Calculations on Mo self-diffusion along the coincidence interface of Mo(110) with Ti(0001) (matched at 15:14 surface cells, rotated by 0.4°, Ti strained by 1.4% and -0.6%) with RPBE (remark: the same calculation in r2SCAN missed its lab check; an idealized interface; may depend on the cell's width; metastable, as the host can rebuild around the defect; the interface's composition is only metastable; not relaxed in its magnetic state) yield a formation energy of the Mo self-interstitial of -0.61 eV.